At the PBEsol level, BaNi2Pt6HgSi8 (P1) shows a calculated bandgap energy of 0.00 eV.